Simulation summary

| formula | symmetry | method | remark | formation energy referenced to the Fm-3m phases of Hf2MnIr and Hf2MnNi [meV per atom] |
|---|---|---|---|---|
| Hf6Mn3NiIr2 | Immm | mBEEF | doubtful: it includes the strain energy of another functional's geometry | -0.767 |